PBE gives an ordered In0.5Ga0.5Sb(11-20) slab (P3m1) (slab thickness = 6.8 Å) a surface energy of 0.33 J/m².

r2SCAN+SOC gives the (11-20) surface of NbWCN (P3m1) (5.8 Å film) a density of states within about 0.2 eV of the Fermi level of 0.568 states/eV per atom.

WC gives a neutral Cd vacancy (next to 3 As, 3 Cd and 1 P) in MgCd2PAs (P3m1) (30-atom cell) (remark: doubtful) a net spin moment of the cell of 0.017 μB.

HSEsol gives an In2 P3 Tl1(11-20) slab (P3m1) (slab thickness = 4.2 Å) an ionization potential of 5.69 eV.

PBEsol predicts that a cuprite Cu2O(111) slab (slab thickness = 4.9 Å) has a surface energy of 0.91 J/m².

PBEsol gives the (100) surface of HfO2 (Pca21) (5.2 Å film) an ionization potential of 7.42 eV.

LDA gives Sn2BiNbO6 (R3) a mean electron mass of 1.18 electron masses.

PET-OMAD-S (machine-learned potential) predicts that a Bi2 Lu1 Pt2 Sc1(11-20) slab (R3m) (slab thickness = 9.3 Å) has a surface energy of 1.08 J/m².

PBE gives a substitutional Al impurity at the Zr site (site 1 of 3) in C1 Zr1 (P6_3mc) (1 out of 18) a calculated widest gap near the Fermi level of 0.660 eV and a calculated gap between filled and empty levels of 0.000 eV.

PBEsol gives Al3 Sn1 (I4/mmm) a lattice constant a of 4.196 Å, a lattice constant c of 8.624 Å, a density of 4.368 g/cm³, a mean distance to the nearest neighbour of 2.967 Å and a shortest distance between two atoms of 2.967 Å.

PBEsol predicts that a neutral vacancy on the Si sublattice in A15 V3Si (Pm-3n) (32-atom supercell, Si-rich conditions) has a defect formation energy of 5.27 eV.

PBE predicts that a substitutional N impurity at the C site (next to 1 Hf and 3 Si) in C2 Hf1 Si1 (P3m1) (1 out of 18) has a calculated widest gap near the Fermi level of 0.982 eV and a calculated gap between filled and empty levels of 0.000 eV.

PW91 predicts that Pb2 Ru1 (P4_2/mnm) (remark: doubtful) has a density of states within about 0.2 eV of the Fermi level of 0.359 states/eV per atom.

MACE-MPA-0 (machine-learned potential) gives neutral antisite As on the Ga sublattice (site 2 of 2) in ordered Ga0.5Al0.5As (R3m) (32-atom host supercell, chemical potentials taken from the elemental phases) a defect formation energy of 1.59 eV.

PET-OMat-S+D3(BJ) (machine-learned potential) predicts that InGa2Al2Sb5 (R3m) has a lowest optical phonon at the zone centre (negative if imaginary) of 27.63 cm⁻¹.

PBEsol predicts that Ca2HgSn (I4/mmm) has a highest zone-centre vibration of the computed cell of 180.6 cm⁻¹.

r2SCAN predicts that a substitutional Ba impurity at the K site in K1 N1 O3 (R3m) (1 out of 7) (remark: doubtful) has a substitution energy of -1.26 eV.

PBEsol predicts that N substituting for C in Ti4GaAlC2 (P-6m2) (1 in 8) has a density of states within about 0.4 eV of the Fermi level of 0.378 states/eV per atom.

optB86b-vdW gives a B2 Co2 Fe1 Ni1(110) slab (Fmm2) (slab thickness = 7.2 Å) a calculated band gap of 0.00 eV.

PBEsol gives a substitutional Cl impurity at the S site (site 4 of 4) in As1 P1 S4 Sb4 (Cm) (1 out of 12) (remark: doubtful) a substitution energy of -0.40 eV.

PBE gives a Ge6 Nb1 Ta2(001) slab (C222) (slab thickness = 20.4 Å) a density of states within about 0.2 eV of the Fermi level of 0.569 states/eV per atom.

GFN1-xTB (tight binding) gives Al10 As12 Ga1 In1 (Amm2) a volume of 22.1 Å³ per atom.

PBEsol gives N substituting for O (next to 1 W) in WMoO6 (P4mm) (16.7% N) a net spin moment of the cell of 1 μB and a largest spin moment on one atom of 0.582 μB.

PBE predicts that a substitutional P impurity at the C site in C1 Hf1 Si1 Ti1 (Pmc2_1) (1 out of 8) has a density of states within about 0.4 eV of the Fermi level of 0.389 states/eV per atom.

PBEsol predicts that the (001) surface of Na3PS4 (I-43m) (6.9 Å film) has a surface energy of 0.30 J/m².

PBE gives a La1 Sb1 Te1(100) slab (P4/nmm) (slab thickness = 11.1 Å) a mean distance to the nearest neighbour of 3.147 Å, a distance between the film's outermost nuclei of 9.109 Å and a shortest distance between two atoms of 3.042 Å.

SevenNet-l3i5 (machine-learned potential) gives La3 Pd2 (R-3) a shear modulus (Hill average) of 3.64 GPa, a Young's modulus (Hill average) of 10.63 GPa, an elastic constant C11 of 51.51 GPa, an elastic constant C12 of 44.68 GPa, an elastic constant C13 of 40.90 GPa and an elastic constant C33 of 45.00 GPa.

revTPSS gives Nb3Ga2 (P4/mbm) a density of states within about 0.4 eV of the Fermi level of 0.422 states/eV per atom.

PBE predicts that an ordered W0.8Mo0.2(110) slab (C2/m) (slab thickness = 12.7 Å) has a calculated band gap of 0.00 eV.

PBEsol predicts that a bcc In(111) slab (slab thickness = 10.7 Å) has a surface energy of 0.48 J/m². In the lab, In (I4/mmm) shows a mean surface energy of 0.63 J/m² (generally measured just below the melting point).

r2SCAN+SOC predicts that a (010) thin film of Ge1 La1 Pt2 Si1 (~11 Å slab cut parallel to {100} of the tetragonal parent structure, with Lu occupying the outermost La sites) has a work function of 4.51 eV.

rSCAN gives a neutral Ru vacancy in TiRuO4 (P-421m) (24-atom cell) a density of states within about 0.4 eV of the Fermi level of 0.500 states/eV per atom.